Crystal & Space group & System & Functional & Result \\
\hline
strontium calcium palladium oxide (Sr$_{7}$CaPd$_{2}$O$_{12}$) & No. 155 & at 300 K & r2SCAN & lattice thermal conductivity along the a axis 3.7 W/m·K; lattice contribution to the b-axis thermal conductivity 3.7 W/m·K; c-axis phonon thermal conductivity k$_{ph}$ 4.8 W/m·K \\
cobalt vanadium oxide (CoVO$_{4}$) & No. 63 & at 600 K & r²SCAN+U & lattice contribution to the thermal conductivity 15 W/m·K; phonon thermal conductivity of the isotopically pure crystal 15 W/m·K; lattice contribution to the thermal conductivity with 100 nm grains 10 W/m·K; phonon thermal diffusivity D$_{ph}$ 4.5 mm²/s; constant-volume heat capacity 3.47 MJ/(m³ K); heat-capacity-weighted anharmonic linewidth-to-frequency ratio in percent 1.9 \\